bare tetragonal SrTiO3(001), TiO2-ended, ordered monolayer of the carboxylic acid C19H38O2 (R-COOH → RCOO* + H*, R = octadecyl, H* on a surface anion), 1-molecule cell, 3.3 molecules/nm² by r2SCAN+rVV10 on rev-vdW-DF2 geometries (remark: this kind of calculation missed its lab check; such changes were mostly too negative) -> Φ$_{coated}$ − Φ$_{uncoated}$ (step in E$_{vac}$ at zero band bending) -0.90 eV
bare (1$\bar{1}$02)-oriented α-Al$_2$O$_3$ substrate, ordered monolayer of the carboxylic acid C13H26O2 (R-COOH → RCOO* + H*, R = dodecyl, H* on a surface anion), 1-molecule cell, 4.11 molecules/nm² by BEEF-vdW on rev-vdW-DF2 geometries (remark: this kind of calculation missed its lab check; such changes were mostly too negative) -> Φ$_{coated}$ − Φ$_{uncoated}$ (step in E$_{vac}$ at zero band bending) -1.34 eV
pristine (111) facet of Al, ordered monolayer of the thiol C2H6S (R-SH → RS* + ½ H2, R = ethyl), 1-molecule cell, 3.63 molecules/nm² by BEEF-vdW on rev-vdW-DF2 geometries (remark: this kind of calculation missed its lab check; such changes were mostly too negative; a thicker slab binds a little more weakly) -> work function shift relative to the uncoated surface -0.77 eV
clean monoclinic ZrO$_2$($\bar{1}$11), ordered monolayer of the phosphonic acid C6H2F5O3P (R-PO(OH)2 → RPO3H* + H*, R = pentafluorophenyl, H* on a surface anion), 3-molecule cell, 3.38 molecules/nm² by rev-vdW-DF2 (remark: this kind of calculation missed its lab check; such changes were mostly too negative; protons moved, so the layer isn't quite the equation's product) -> Φ$_{coated}$ − Φ$_{uncoated}$ (step in E$_{vac}$ at zero band bending) 0.35 eV
pristine (111) facet of Pt, ordered monolayer of the carboxylic acid C12H22O2 (R-COOH → RCOO* + ½ H2, R = undec-10-enyl), 1-molecule cell, 3.75 molecules/nm² by BEEF-vdW on rev-vdW-DF2 geometries (remark: this kind of calculation missed its lab check; such changes were mostly too negative) -> work function shift relative to the uncoated surface -1.50 eV
bare Rh(111), ordered monolayer of the sulfonic acid C18H38O3S (R-SO3H → RSO3* + ½ H2, R = octadecyl), 4.6 molecules per nm², 2 per cell by r2SCAN+rVV10 on rev-vdW-DF2 geometries (remark: this kind of calculation missed its lab check; such changes were mostly too negative) -> work function shift relative to the uncoated surface -1.28 eV
pristine (111) facet of Au, ordered monolayer of the sulfonic acid C12H26O3S (R-SO3H → RSO3* + ½ H2, R = dodecyl), 1-molecule cell, 4.58 molecules/nm² by optB88-vdW on rev-vdW-DF2 geometries (remark: this kind of calculation missed its lab check; such changes were mostly too negative; noisy by about 0.05 eV; without the herringbone reconstruction) -> work function shift relative to the uncoated surface -1.42 eV
bare (10$\bar{1}$0)-oriented GaN surface, ordered monolayer of the alcohol C18H38O (R-OH → RO* + H*, R = octadecyl, H* on a surface anion), 2-molecule cell, 2.43 molecules/nm² by optB88-vdW on rev-vdW-DF2 geometries (remark: this kind of calculation missed its lab check; such changes were mostly too negative) -> Φ$_{coated}$ − Φ$_{uncoated}$ (step in E$_{vac}$ at zero band bending) -0.26 eV
pristine (111) facet of Ag, ordered monolayer of the thiol C12H23F3S (R-SH → RS* + ½ H2, R = 12,12,12-trifluorododecyl), 2-molecule cell, 3.97 molecules/nm² by rev-vdW-DF2 (remark: this kind of calculation missed its lab check; without the metal adatoms that real thiolates bind; such changes were mostly too negative) -> work function shift relative to the uncoated surface 0.41 eV
pristine (111) facet of Ir, ordered monolayer of the alcohol C12H26O (R-OH → RO* + ½ H2, R = dodecyl), 1-molecule cell, 5.24 molecules/nm² by r2SCAN+rVV10 on rev-vdW-DF2 geometries (remark: this kind of calculation missed its lab check; such changes were mostly too negative) -> work function shift relative to the uncoated surface -1.16 eV
bare RuO2(110), ordered monolayer of the carboxylic acid C9H18O2 (R-COOH → RCOO* + H*, R = octyl, H* on a surface anion), 2.55 molecules per nm², 1 per cell by r2SCAN+rVV10 on rev-vdW-DF2 geometries (remark: this kind of calculation missed its lab check; r2SCAN+rVV10's magnetism here may be an artefact; such changes were mostly too negative; without spin, though the layer may be magnetic) -> work function shift relative to the uncoated surface -1.02 eV
bare (110)-oriented NiAl surface, ordered monolayer of the sulfonic acid C6H6O3S (R-SO3H → RSO3* + ½ H2, R = phenyl), 2-molecule cell, 3.46 molecules/nm² by optB88-vdW on rev-vdW-DF2 geometries (remark: this kind of calculation missed its lab check; such changes were mostly too negative; noisy by about 0.05 eV) -> work function shift relative to the uncoated surface -1.25 eV
bare AlN(10-10), ordered monolayer of the thiol C7H8S (R-SH → RS* + H*, R = benzyl, H* on a surface anion), 3.24 molecules per nm², 1 per cell by r2SCAN+rVV10 on rev-vdW-DF2 geometries (remark: this kind of calculation missed its lab check; such changes were mostly too negative) -> Φ$_{coated}$ − Φ$_{uncoated}$ (step in E$_{vac}$ at zero band bending) -0.70 eV
pristine (110) facet of Ta, ordered monolayer of the alcohol C12H26O (R-OH → RO* + ½ H2, R = dodecyl), 2-molecule cell, 5.21 molecules/nm² by optB88-vdW on rev-vdW-DF2 geometries (remark: this kind of calculation missed its lab check; such changes were mostly too negative; noisy by about 0.05 eV) -> work function shift relative to the uncoated surface -2.51 eV
pristine (110) facet of Cu, ordered monolayer of the amine C8H19N (R-NH2 → RNH2*, R = octyl), 1-molecule cell, 3.72 molecules/nm² by rev-vdW-DF2 (remark: this kind of calculation missed its lab check; such changes were mostly too negative; a thicker slab binds a little more weakly) -> work function shift relative to the uncoated surface -2.09 eV
bare Pd(111), ordered monolayer of the amine C18H39N (R-NH2 → RNH2*, R = octadecyl), 3.81 molecules per nm², 1 per cell by rev-vdW-DF2 (remark: this kind of calculation missed its lab check; r2SCAN+rVV10's magnetism here may be an artefact; such changes were mostly too negative) -> work function shift relative to the uncoated surface -2.75 eV
bare rutile TiO2(110), ordered monolayer of C6H6O (R-OH → RO* + H*, R = phenyl, H* on a surface anion), 5.23 molecules per nm², 2 per cell by rev-vdW-DF2 (remark: this kind of calculation missed its lab check; sensitive to the slab's thickness; such changes were mostly too negative; not every molecule is bonded to the surface; protons moved, so the layer isn't quite the equation's product) -> Φ$_{coated}$ − Φ$_{uncoated}$ (step in E$_{vac}$ at zero band bending) -1.36 eV
bare (100)-oriented TiN surface, ordered monolayer of the carboxylic acid C12H24O3 (R-COOH → RCOO* + ½ H2, R = 11-hydroxyundecyl), 1-molecule cell, 3.74 molecules/nm² by r2SCAN+rVV10 on rev-vdW-DF2 geometries (remark: this kind of calculation missed its lab check; such changes were mostly too negative) -> work function shift relative to the uncoated surface 0.72 eV
rutile GeO$_2$, clean (110) surface, ordered monolayer of the alcohol C10H5F17O (R-OH → RO* + H*, R = 1H,1H,2H,2H-perfluorodecyl, H* on a surface anion), 1-molecule cell, 2.8 molecules/nm² by BEEF-vdW on rev-vdW-DF2 geometries (remark: this kind of calculation missed its lab check; sensitive to the slab's thickness; such changes were mostly too negative) -> Φ$_{coated}$ − Φ$_{uncoated}$ (step in E$_{vac}$ at zero band bending) -0.04 eV
clean hexagonal La$_2$O$_3$(0001), ordered monolayer of the carboxylic acid C13H26O2 (R-COOH → RCOO* + H*, R = dodecyl, H* on a surface anion), 2-molecule cell, 3.74 molecules/nm² by rev-vdW-DF2 (remark: this kind of calculation missed its lab check; such changes were mostly too negative; includes a rearrangement of the surface) -> Φ$_{coated}$ − Φ$_{uncoated}$ (step in E$_{vac}$ at zero band bending) -0.98 eV
pristine (110) facet of W, ordered monolayer of the amine C6H7N (R-NH2 → RNH2*, R = phenyl), 1-molecule cell, 3.54 molecules/nm² by optB88-vdW on rev-vdW-DF2 geometries (remark: this kind of calculation missed its lab check; such changes were mostly too negative; noisy by about 0.05 eV; a ring has leant over, and binds through its carbons) -> work function shift relative to the uncoated surface -1.88 eV
bare (110)-oriented RuAl surface, ordered monolayer of the alkyne C14H26 (R-C≡CH → RCC* + ½ H2, R = dodecyl), 2-molecule cell, 5.32 molecules/nm² by optB88-vdW on rev-vdW-DF2 geometries (remark: this kind of calculation missed its lab check; r2SCAN+rVV10's magnetism here may be an artefact; such changes were mostly too negative; noisy by about 0.05 eV) -> work function shift relative to the uncoated surface -1.20 eV
bare monoclinic HfO2(-111), ordered monolayer of the carboxylic acid C12H25NO2 (R-COOH → RCOO* + H*, R = 11-aminoundecyl, H* on a surface anion), 2.29 molecules per nm², 1 per cell by BEEF-vdW on rev-vdW-DF2 geometries (remark: this kind of calculation missed its lab check; such changes were mostly too negative) -> Φ$_{coated}$ − Φ$_{uncoated}$ (step in E$_{vac}$ at zero band bending) -1.92 eV
pristine (0001) facet of Re, ordered monolayer of the phosphonic acid C4H11O3P (R-PO(OH)2 → RPO3H* + ½ H2, R = butyl), 1-molecule cell, 3.81 molecules/nm² by r2SCAN+rVV10 on rev-vdW-DF2 geometries (remark: this kind of calculation missed its lab check; such changes were mostly too negative) -> work function shift relative to the uncoated surface -2.56 eV